Calculated properties

CaP2S6 in C2/c, #15; DFT-r2SCAN; hole mass (along [10−1]): 0.86 m_e; hole mass (at 23° from the normal to the ab plane): 4.1 m_e; hole mass (along b): 5.4 m_e